formula  symmetry  system  functional  remark  result
RbKCdO2(110)  I4mm  d_slab = 8.5 Å  DFT-PBEsol  -  ionization potential 4.0 eV
Ga5AlAs3Sb3  Cm  neutral fluorine interstitial (F_{i}), vs. pure elements, 36 atoms/cell  LAK  doubtful: it includes the strain energy of another functional's geometry  formation energy -2.6 eV